crystal, case, theory, remark, "core-level Hf 4f7/2 binding energy (from the vacuum level of the adsorbate-free surface, calibrated to one measured line) [eV]"
(-111)-oriented monoclinic HfO2 after surface hydroxylation (2.3 × 10¹⁴ terminal and 2.3 × 10¹⁴ bridging OH groups/cm²), "surface Hf atom (bonded to 6 O, and to N of the adsorbate; 1.5 Å below the adsorbate-free surface's top heavy atom) beside the adsorbed product of the step O-Ta(NtBu)(NEt2)2* + H2O → O-Ta(NtBu)(NEt2)(OH)* + HNEt2 (earlier: Ta(NtBu)(NEt2)3 binds at O-H and loses NEt2 as HNEt2), coverage 0.76 per nm²", r²SCAN ΔSCF on r²SCAN+rVV10 geometries, "its lab check passed, but had no case like this; its calibration, in a metal, may not carry over; the product may have lower forms; less sure for a transition metal in a compound", 21.23